Calculated properties

With DFT (r2SCAN), we obtain for an O vacancy holding two H in amorphous InGaZnO4 (mean value over the sites) (remark: a learned potential made the glass; not checked against measurements) a minimum single-hop activation energy for 2 M–H → M–H + OH (q = 0) of 1.27 eV and a lowest barrier for a single H hop between metal atoms, charge state 0 of 0.76 eV.